{"formula": "Ga2PSb", "sg": "R3m", "case": "-2% biaxial strain in the (0001) plane", "xc": "DFT (PBEsol)", "mean atomic volume [Å^3/atom]": 23.4}
{"formula": "In4GaN2As3", "sg": "R3m", "xc": "PET-MAD-S 1.6 (machine-learned potential)", "mean atomic volume [Å^3/atom]": 21.7}
{"formula": "Na₂CoNiO₄", "sg": "No. 164", "xc": "PW91", "net magnetic moment μ [μ_B/atom]": 0.13}
{"formula": "Sn2Sb2O5", "sg": "P-3m1", "case": "on the lattice of Ge2Sb2O5", "xc": "DFT-LDA", "total DOS at the Fermi energy [states/eV per atom]": 0.126}
{"formula": "TiTaNbC₃", "sg": "No. 6", "xc": "DFT (PBEsol)", "mean atomic volume [Å^3/atom]": 10.7}
{"formula": "tetragonal silicon disulfide", "sg": "No. 122", "case": "biaxially strained by -0.8% in the (001) plane", "xc": "DFT (PBE)", "strain energy Es [meV/atom]": 0.297, "direction-averaged in-plane stress σip (positive for tension) [GPa]": -0.202}
{"formula": "La2In3Sn2Pb", "sg": "Pmmm", "xc": "PET-MAD-S 1.6 (machine-learned potential)", "remark": "without LO-TO splitting", "ω_max(Γ) [1/cm]": 128}
{"formula": "Hg₅S₂SeTe₂", "sg": "No. 107", "xc": "MACE-MPA-0 (machine-learned potential)", "ΔHf [eV/atom]": 0.01}
{"formula": "AuGaSeTe", "sg": "No. 123", "xc": "MACE-MPA-0 (machine-learned potential)", "remark": "without LO-TO splitting", "ω_max(Γ) [1/cm]": 122}
{"formula": "NiHfO₃", "sg": "No. 148", "xc": "DFT (PBE)", "lattice parameter a [Å]": 5.341, "c [Å]": 13.99, "ρ_calc [g/cm^3]": 8.222, "average nearest-neighbor distance ⟨dNN⟩ [Å]": 2.051}
{"formula": "Ni₉Al₂Ge", "sg": "No. 123", "xc": "SevenNet-l3i5 (machine-learned potential)", "remark": "without LO-TO splitting", "ω_max(Γ) [1/cm]": 313}
{"formula": "L11 NiCu", "xc": "DFT (PBE)", "remark": "doubtful", "net magnetic moment μ [μ_B/atom]": 0.08}